DFT results

| Crystal | Symmetry | Theory | Mixing energy relative to Ga4P3As and Al4P3As in the Amm2 structure [meV per atom] |
|---|---|---|---|
| Al2Ga2P3As | Amm2 | PET-MAD-S 1.6+D3(BJ) (machine-learned potential) | 1.578 |